Calculations on Ir3Co4Rh intermetallic (P4mm) with PBEsol yield a DOS within ~0.2 eV of E_F of 1.265 states/eV per atom, a spin polarization near the Fermi level of -13.92 %, a largest single-site spin moment (m_max) of 1.668 μ_B and an orbital magnetic moment of the most magnetic element of 0.060 μ_B.

Calculations on ZnIn2 (Fm-3m) with PBEsol yield a DOS within ~0.2 eV of E_F of 0.359 states/eV per atom, a Voigt–Reuss–Hill shear modulus of 13.31 GPa, an E_VRH of 36.66 GPa, a c11 of 70.91 GPa, a c12 of 39.14 GPa and a c44 of 11.83 GPa.